Ge(111) with a full layer of H, one on each top Ge atom, etch step (*Ge)3Ge(OCH3) + HCl(g) → (*Ge)2GeCl(OCH3) + *GeH (HCl breaking the Ge-Ge back bond), 1.25 nm^2 surface supercell by RPBE//r²SCAN+rVV10 (remark: not checked against measurements) → adsorption energy of the reactant in the initial state, negative when bound -0.12 eV, ΔE from the separated reactants to the product 0.75 eV